BLYP predicts that Pb3HfTi2O9 [Pmm2] (remark: doubtful: it includes the strain energy of another functional's geometry) has an energy of formation of -2.45 eV/atom. GGA-PBEsol gives stage-1 EuC6 a volume of 10.8 Å³/atom. GW (G0W0 from PBE) predicts that TiAsCl [P3m1] (+2% biaxial strain in the (0001) plane) has a calculated band gap of 1.11 eV. GGA-PBE gives Rh2O3 [R-3c] (+0.5% biaxial strain in the (10-10) plane) a hole mass (harmonic mean over directions) of 2.308 m_e, an energy relative to the unstrained cell of 0.515 meV/atom and a mean in-plane stress, positive in tension of 1.514 GPa.